Computed values

Q: What does r²SCAN give for CuPF7 in Imma, #74?
A: The CBM effective mass is 15.00 m_e.

Q: What does r2SCAN+rVV10 give for BaGeS3 in P21/c, #14?
A: The CBM effective mass is 0.60 m_e.